First-principles data

At the r²SCAN-D4//ωB97X-D3(BJ) level, the reaction OsOCl3(g) + e⁻ → OsOCl2⁺(g) + Cl⁻(g) + e⁻ (remark: not checked against measurements) shows a 0 K thermochemical threshold energy of 8.13 eV. According to ωB97M-V//ωB97X-D3(BJ), the gas-phase dissociative ionization e⁻ + CHCl=CHCl → CHClCCl⁺ + H + 2 e⁻ (parent molecule: (Z)-1,2-dichloroethylene) has a 0 K thermochemical threshold energy of 13.21 eV.